Within HSE06 hybrid DFT, tetragonal TiIrAl5 [#123] (remark: without LO-TO splitting) is found to have a maximum zone-center phonon frequency (no LO-TO splitting) of 370 cm^-1. Within DFT (PBEsol), ZrPt4Sn [F-43m] (on the lattice of ZrNi4Sn) (remark: without LO-TO splitting) is found to have a maximum zone-center phonon frequency (no LO-TO splitting) of 449 cm^-1.